* interstitial H in amorphous Al-Sn-Zn oxide (Al:Sn:Zn = 1:2:4), mean over sites: r2SCAN meta-GGA (remark: a learned potential made the glass; not checked against measurements; some of its traps are shallow in r2SCAN, and may ionise in a larger cell) relative energy of OH beside two trapped electrons with respect to the hydride (q = -1) -0.66 eV